Computed values

## tetragonal Ba3Fe2O6 (I4/mmm), point defect O(i)
r²SCAN+U results
E_b of one added O atom: 0.64 eV
change in cell volume induced by one extra oxygen atom: 1.7 Å³
net spin moment change of the simulation cell after inserting one oxygen atom: 0.00 Bohr magnetons
magnitude of the relaxation volume of a single O interstitial: 1.7 Å³

## rhombohedral GdCd7Zn8SbTe7Se8 (R3m), (01-15) surface plane
r²SCAN+rVV10 results
remark: may be polar
specific surface energy: 0.59 J/m^2

## inverse Heusler Fe2CoSi (F-43m)
r2SCAN results
volume: 10.8 Å3/atom

## trigonal Zr2N2Te (P-3m1), (01-12) surface plane
r²SCAN+rVV10 results
E_vac − E_F: 4.76 eV

## tetragonal Ir2ZnGe2 (P-4c2)
r2SCAN results
ρ_calc: 12.74 g/cm^3
formation energy ΔE_cp relative to the most competing phases: 46 meV per atom
atomisation energy per atom: 4.97 eV/atom

## cubic boron arsenide, point defect H(i)
r²SCAN+rVV10, against HSE06's band edges results
donor level below the CBM: 1.20 eV
acceptor ionisation energy (E_A − E_V): 1.04 eV
deepest defect level measured from the nearest band edge: 0.78 eV
defect formation energy of interstitial hydrogen in the +1 charge state for E_F at the top of the valence band: 2.44 eV

## triclinic LiYHf5Zr10O30 (P1)
r2SCAN results
ρ_calc: 6.92 g/cm^3
formation energy ΔE_cp relative to the most competing phases: 91 meV per atom
atomisation energy per atom: 7.38 eV/atom

## BaRhPdInPb (P4/nmm)
r2SCAN results
ρ_calc: 8.91 g/cm^3
formation energy ΔE_cp relative to the most competing phases: 100 meV per atom
atomisation energy per atom: 3.88 eV/atom
Fermi-level density of states: 0.47 per eV per atom

## orthorhombic CaVSiO4 (Pnma)
r2SCAN results
volume: 12.4 Å3/atom

## Ni6Sn2C (Fm-3m)
PBEsol results
shear modulus G: 58 GPa
tensile modulus: 157 GPa

## monoclinic Ba2Fe2GeO7 (Cc)
r²SCAN+U results
ΔE_f: -2.33 eV/atom

## orthorhombic ThW2SiC (Cmcm), point defect H(i)
r2SCAN results
E_b of one added H atom: -0.25 eV
change in cell volume induced by one extra hydrogen atom: 1.5 Å³
net spin moment change of the simulation cell after inserting one hydrogen atom: 0.00 Bohr magnetons

## cubic ErPt (Pm-3m)
r2SCAN results
volume: 20.3 Å3/atom

## rhombohedral MgB16N16 (R3m)
r2SCAN results
bulk modulus B_0: 361 GPa

## orthorhombic Cs2PdAu2 (Cmce)
r²SCAN+rVV10 results
volume: 29.6 Å3/atom

## EuGe39Se32S8 (P1)
r2SCAN results
remark: the magnetic order is undecided
highest magnetic moment on any atom: 6.84 Bohr magnetons
μ_0M_s: 0.04 T
min(E_non-FM) − E_FM: 0.0 meV per magnetic atom

## MgV2Si4O10F2 (C2/m)
r2SCAN results
volume: 12.2 Å3/atom

## Dy2O3 (R-3m), no spin
r2SCAN results
ρ_calc: 9.16 g/cm^3
experiment: Dy2O3 (Ia-3): density = 8 g/cm³

## LaC3O (P-3m1)
r²SCAN+rVV10 results
volume: 12.6 Å3/atom

## Rh2GaAs (Pmc21)
r²SCAN+rVV10 results
net spin moment: 0.00 μ_B/atom

## Zn3N2 (P-3m1)
r2SCAN results
ΔE_f: 0.01 eV/atom
experiment: Zn3N2 (cubic D5_3 type, Ia-3): formation enthalpy = -22.2 kJ/mol, or -0.046 eV/atom (298 K)

## orthorhombic Ti2Os3Si (Cmcm)
r2SCAN results
volume: 13.9 Å3/atom

## SmEr3S6 (P21/m)
r2SCAN results
bulk modulus B_0: 80 GPa

## Ta7S (P4/nmm)
r²SCAN+D4 results
volume: 17.7 Å3/atom

## Mo3SClF23 (P1)
optB86b-vdW results
volume: 15.1 Å3/atom

## hexagonal MoHg7P12N (P6_3)
r²SCAN+rVV10 results
volume: 20.8 Å3/atom

## orthorhombic ZnSnO2 (Pnnm)
r2SCAN results
calculated energy band gap: 2.77 eV

## tetragonal Mn5Si2 (P4_12_12)
r2SCAN results
shear modulus G: 77 GPa
tensile modulus: 181 GPa

## monoclinic MgIn4As4Te (C2/m), (0 0 1) surface plane
r²SCAN+rVV10 results
specific surface energy: 0.42 J/m^2

## trigonal HfMnAs2 (P-3m1)
r2SCAN results
ΔE_f: -0.84 eV/atom

## monoclinic Cs3Be2AsS2 (C2/m)
HSE06+D3 results
net spin moment: 0.00 μ_B/atom

## tetragonal Na2Mg5HfTa4Ru4 (I4mm)
r2SCAN results
ΔE_f: -0.28 eV/atom